Simulation summary

Calculations on rubidium cyanate (RbOCN) (No. 57) with r2SCAN+rVV10 yield a ΔHf of -1.1 eV/atom. With HSE06, we obtain for Y5AsP3 (No. 63) a max. atomic moment of 0.06 μ_B and a magnetization of 0.00 T.